* reaction CoCp(CO)2* → CoCp(CO)* + CO* on Si-terminated CoSi2(111) precovered with 2.7 N(CH3)2 per nm², supercell area of 1.49 nm²: optB88-vdW//rev-vdW-DF2 (remark: the same calculation in rev-vdW-DF2 missed its lab check on clean surfaces' barriers) forward barrier Ea,fwd, referenced to the adsorbed reactant 0.43 eV, transition-state energy referenced to the vapor-phase reactant -0.89 eV, ΔEa,app (covered − clean), with gas-phase reference states -0.45 eV
* reaction Al(EtCp)(CH3)* → Al(CH3)* + (EtCp)* on Al-terminated NiAl(100): rev-vdW-DF2 (remark: this method missed its lab check; an adsorbate's ring lies on the surface, and has nearly left its metal) forward barrier Ea,fwd, referenced to the adsorbed reactant 0.37 eV
* reaction Ru(chd)(CO)3* → Ru(CO)3* + chd* on Ru(10-15) precovered with 5.9 O per nm², 1.69 nm² cell, chd: 1,3-cyclohexadiene: rev-vdW-DF2 (remark: this method missed its lab check on clean surfaces' barriers; a ligand is bound by another atom than usual; the layer rearranges into a higher form than its reference, and a lower one may exist; an adsorbed state may be short-lived; the barrier may be far too high, as the path may not begin at the reactant's lowest pose; the search may have missed a lower arrangement of the layer; DFT didn't follow the whole path) forward barrier Ea,fwd, referenced to the adsorbed reactant 1.50 eV
* reaction Ir(C2H4)2(acac)* → Ir(C2H4)2* + acac* on Ir(211) precovered with 1.6 acac per nm², 1.82 nm² cell, acac: acetylacetonate: RPBE//rev-vdW-DF2 (remark: the layer has a lower arrangement that the search missed; the layer rearranges into a higher form than its reference, and a lower one may exist; the search may have missed a lower arrangement of the layer; DFT didn't follow the whole path; the reactant is unbound in this method, so this means little) forward barrier Ea,fwd, referenced to the adsorbed reactant 0.77 eV
* Mo((CH₃)₃CN)2(N(CH₃)₂)2* → Mo((CH₃)₃CN)(N(CH₃)₂)2* + (CH₃)₃CN* on Mo(321) at an H precoverage of 7.8 nm⁻², supercell area of 1.67 nm²: rev-vdW-DF2 (remark: this method missed its lab check on clean surfaces' barriers) forward barrier Ea,fwd, referenced to the adsorbed reactant 0.20 eV, transition-state energy referenced to the vapor-phase reactant -3.92 eV
* the reaction CF3C(O)2CHC(CF3)O* → hfac* + O* on Rh(100), hfac: hexafluoroacetylacetonate: RPBE//rev-vdW-DF2 (remark: the barrier may be too low, as DFT didn't follow the whole path) forward barrier Ea,fwd, referenced to the adsorbed reactant 0.38 eV
* reaction H2* → 2 H* on Si-terminated PtSi(011) (axes b < a < c) precovered with 15.8 Si per nm², supercell area of 1.58 nm²: rev-vdW-DF2 (remark: this method missed its lab check on clean surfaces' barriers; the search may have missed a lower arrangement of the layer) forward barrier Ea,fwd, referenced to the adsorbed reactant 0.68 eV, transition-state energy referenced to the vapor-phase reactant 0.61 eV
* the reaction RuH(PF3)2* → RuH(PF3)* + PF3* on Al/Ru-terminated RuAl(110): RPBE//rev-vdW-DF2 forward barrier Ea,fwd, referenced to the adsorbed reactant 0.25 eV
* reaction Ti(CH3)Cl3* → TiCl3* + CH3* on Al-terminated γ-TiAl(110) precovered with 8.8 H per nm², supercell area of 1.37 nm²: RPBE//rev-vdW-DF2 forward barrier Ea,fwd, referenced to the adsorbed reactant 0.75 eV, transition-state energy referenced to the vapor-phase reactant -0.61 eV, ΔEa,app (covered − clean), with gas-phase reference states -0.13 eV
* CH₃* → CH₂* + H* on D0₂₃-ZrAl₃(110), Al-terminated: optB88-vdW//rev-vdW-DF2 (remark: the same calculation in rev-vdW-DF2 missed its lab check) forward barrier Ea,fwd, referenced to the adsorbed reactant 1.35 eV